Computed values

compound  case  theory  remark  result
gaseous InEtCl  name: chloro(ethyl)indium  binary-encounter-Bethe (BEB) theory on G0W0 levels//ωB97X-D3(BJ)  this method missed its lab check  maximum total ionisation cross section by electron impact 14.4 Å²
gaseous Ti(NEt2)4  name: tetrakis(diethylamido)titanium  binary-encounter-Bethe (BEB) theory on G0W0 levels//ωB97X-D3(BJ)  not checked against measurements  maximum total ionisation cross section by electron impact 64.3 Å²; peak position of the electron-impact ionization cross section 72 eV